Crystal & Space group & Functional & Result & measured \\
\hline
TaNb$_{4}$C$_{5}$ & Immm & r2SCAN & calculated density 9.06 g/cm³; energy above the lowest-energy combination of other phases 12 meV/atom; cohesive energy per atom 7.82 eV per atom; total density of states (TDOS) at E$_{F}$ 0.35 per eV per atom & - \\
Si2O3Te & P21 & r²SCAN+rVV10 & calculated density 3.50 g/cm³; energy above the lowest-energy combination of other phases 152 meV/atom; cohesive energy per atom 5.61 eV per atom & - \\
ZrIr$_{2}$Pt & P4/mmm & r2SCAN & calculated density 17.78 g/cm³; energy above the lowest-energy combination of other phases 9 meV/atom; cohesive energy per atom 7.30 eV per atom; total density of states (TDOS) at E$_{F}$ 0.42 per eV per atom & - \\
AcBiSc$_{14}$Te$_{14}$ & Cmcm & r²SCAN+rVV10 & calculated density 5.96 g/cm³; energy above the lowest-energy combination of other phases 37 meV/atom; cohesive energy per atom 4.65 eV per atom; total density of states (TDOS) at E$_{F}$ 0.61 per eV per atom & - \\
HfSe$_{2}$S & P2$_{1}$/m & r2SCAN & calculated density 6.60 g/cm³; energy above the lowest-energy combination of other phases 6 meV/atom; cohesive energy per atom 4.85 eV per atom & - \\
NiAs-type cobalt monoantimonide & P6$_{3}$/mmc & r2SCAN & calculated density 8.96 g/cm³; energy above the lowest-energy combination of other phases 68 meV/atom; total density of states (TDOS) at E$_{F}$ 0.49 per eV per atom & density = 8.8 g/cm³ \\
LiGeSi2As3 & Pnma & r²SCAN+rVV10 & calculated density 3.78 g/cm³; energy above the lowest-energy combination of other phases 25 meV/atom; cohesive energy per atom 3.72 eV per atom & - \\
NaBa$_{3}$TaO$_{6}$ & R$\bar{3}$c & r2SCAN & calculated density 6.47 g/cm³; energy above the lowest-energy combination of other phases -69 meV/atom; cohesive energy per atom 5.91 eV per atom & - \\
InGeAsO6 & P321 & r²SCAN+rVV10 & calculated density 6.47 g/cm³; energy above the lowest-energy combination of other phases 30 meV/atom; cohesive energy per atom 4.72 eV per atom & - \\
1T-moly disulfide & - & r²SCAN+D4 & calculated density 4.93 g/cm³; energy above the lowest-energy combination of other phases 294 meV/atom; total density of states (TDOS) at E$_{F}$ 0.36 per eV per atom & MoS2 (molybdenite, P63/mmc): density = 5.06 g/cm³ \\
HfReN3 & Cmcm & r2SCAN & calculated density 13.03 g/cm³; energy above the lowest-energy combination of other phases 108 meV/atom; cohesive energy per atom 6.45 eV per atom; total density of states (TDOS) at E$_{F}$ 0.42 per eV per atom & - \\
Ti$_{9}$S$_{10}$ & Cm & r2SCAN & calculated density 4.18 g/cm³; energy above the lowest-energy combination of other phases 61 meV/atom; cohesive energy per atom 5.35 eV per atom; total density of states (TDOS) at E$_{F}$ 0.33 per eV per atom & - \\
BiNb$_{3}$O$_{10}$ & P$\bar{1}$ & r2SCAN & calculated density 6.20 g/cm³; energy above the lowest-energy combination of other phases 89 meV/atom; cohesive energy per atom 5.91 eV per atom & - \\
Ca3Al2F12 & Ia-3d & r²SCAN+rVV10 & calculated density 3.17 g/cm³; energy above the lowest-energy combination of other phases 61 meV/atom; cohesive energy per atom 5.51 eV per atom & - \\
RhV$_{7}$S$_{14}$ & P$\bar{3}$ & r2SCAN & calculated density 3.96 g/cm³; energy above the lowest-energy combination of other phases 52 meV/atom; cohesive energy per atom 4.64 eV per atom & - \\
Ag$_{23}$SnTcSb$_{7}$O$_{32}$ & C2 & r2SCAN & calculated density 7.45 g/cm³; cohesive energy per atom 3.67 eV per atom & - \\
KSiTe$_{2}$ & P4$_{2}$/n & r²SCAN+rVV10 & calculated density 3.54 g/cm³; cohesive energy per atom 3.26 eV per atom & - \\
NaGaO2 & Pnma & r²SCAN+rVV10 & calculated density 4.25 g/cm³; cohesive energy per atom 4.54 eV per atom & NaGaO2 (β-NaFeO2 type, Pna21): density = 3.91 g/cm³ \\
CuMgBeAlS$_{4}$ & P2$_{1}$/c & r2SCAN & calculated density 2.77 g/cm³; energy above the lowest-energy combination of other phases 83 meV/atom; cohesive energy per atom 4.23 eV per atom & - \\
TiTaWC$_{3}$ & P3m1 & r2SCAN & calculated density 11.79 g/cm³; energy above the lowest-energy combination of other phases 136 meV/atom; cohesive energy per atom 7.77 eV per atom; total density of states (TDOS) at E$_{F}$ 0.35 per eV per atom & - \\
Ag$_{2}$CdSnSe$_{2}$S$_{2}$ & P2/m & r²SCAN+rVV10 & calculated density 6.67 g/cm³; energy above the lowest-energy combination of other phases 46 meV/atom; cohesive energy per atom 3.22 eV per atom; total density of states (TDOS) at E$_{F}$ 0.22 per eV per atom & - \\
NaSr$_{2}$CrO$_{4}$(SO$_{4}$)(OH) & P3$_{1}$21 & PBEsol & calculated density 3.57 g/cm³; energy above the lowest-energy combination of other phases 44 meV/atom & - \\
CuGaTeS & Cc & r2SCAN & calculated density 5.38 g/cm³; energy above the lowest-energy combination of other phases 40 meV/atom; cohesive energy per atom 3.47 eV per atom & - \\
ScMoGa$_{5}$Ge & Cmmm & r2SCAN & calculated density 7.34 g/cm³; energy above the lowest-energy combination of other phases 138 meV/atom; cohesive energy per atom 3.67 eV per atom; total density of states (TDOS) at E$_{F}$ 0.38 per eV per atom & - \\